DFT results

Within HISS, MgSr2Zn (Fm-3m) (same cell size and shape as MgLa2Zn) is found to have a mean density of states in a window of roughly ±0.2 eV centred on E_F of 0.604 states/eV per atom and a mean carrier speed at the Fermi energy of 5.724 10⁵ m/s.

Within TM, NbCu4 (I4/m) is found to have a mean density of states in a window of roughly ±0.2 eV centred on E_F of 0.650 states/eV per atom.

Within LDA, TaRhPt (P6_3/mmc) (same cell size and shape as TaRhCo) is found to have a mean density of states in a window of roughly ±0.2 eV centred on E_F of 0.498 states/eV per atom.

CaZnGe (F-43m) was studied in WC, where its mean density of states in a window of roughly ±0.2 eV centred on E_F equals 0.109 states/eV per atom.

Within HSE, TaW2CN2 (C2) (at 5 GPa) is found to have a mean density of states in a window of roughly ±0.2 eV centred on E_F of 0.274 states/eV per atom.

CuSiP2 (I-42d) (same cell size and shape as CuGeP2) was studied in GGA-PBEsol, where its mean density of states in a window of roughly ±0.2 eV centred on E_F equals 0.549 states/eV per atom.

Within rev-vdW-DF2, Pb2GeSi7 (Imm2) is found to have a mean density of states in a window of roughly ±0.2 eV centred on E_F of 0.070 states/eV per atom.

SrCaPt3Zn (R3m) was studied in LDA, where its mean density of states in a window of roughly ±0.2 eV centred on E_F equals 0.271 states/eV per atom.

Within LDA, CoCrF6 (R-3) (same cell size and shape as CoWF6) (remark: doubtful: it relaxed to a cell whose proportions differ from the given one's by over 8%) is found to have a mean density of states in a window of roughly ±0.2 eV centred on E_F of 1.702 states/eV per atom, a degree of spin polarisation around E_F of -11.42 % and a maximum atom-resolved spin moment of 2.711 Bohr magnetons.

Within HISS, ZnPd5Al4 (P4/mmm) is found to have a mean density of states in a window of roughly ±0.2 eV centred on E_F of 0.252 states/eV per atom.

Within r2SCAN+rVV10, Sn3Te (P4/mmm) (remark: doubtful) is found to have a mean density of states in a window of roughly ±0.2 eV centred on E_F of 0.446 states/eV per atom and a mean carrier speed at the Fermi energy of 8.162 10⁵ m/s.

Within LDA, ScZrRuCu (P4mm) is found to have a mean density of states in a window of roughly ±0.2 eV centred on E_F of 0.807 states/eV per atom.